1. Ba8Sn3Sb4O24 (Cmmm), (010) surface: DFT-r2SCAN ionization potential 5.10 eV
2. HgVO3 (P-1), (01-1) slab: r2SCAN+rVV10 ionization potential 7.81 eV
3. LaReO4(CO3) (Pca2_1), (010) slab: r2SCAN+rVV10 ionization potential 8.32 eV
4. Zn18Ga3Al20As19S20 (Cm), (010) surface: DFT-r2SCAN ionization potential 4.59 eV
5. KIrS2 (P-3m1), (10-10) slab: DFT-r2SCAN ionization potential 3.38 eV
6. KTaN2 (P4/nmm), (001) slab: r2SCAN+rVV10 ionization potential 3.00 eV
7. Mg2MnTiN4 (P2/m), (111) surface: DFT-PBEsol ionization potential 4.14 eV
8. Tl2TiO3 (Cmcm), (110) slab: DFT-r2SCAN ionization potential 5.44 eV